Computed values

Q: What does PBEsol give for the Mg3Pt7(100) surface [C2/m] (d_slab = 13.9 Å)?
A: The work function φ is 4.2 eV.

Q: What does PBEsol+D3(BJ)-ATM give for the tricopper silicide(0001) surface [P63/mmc] (d_slab = 8.1 Å) (remark: doubtful)?
A: The work function φ is 4.9 eV.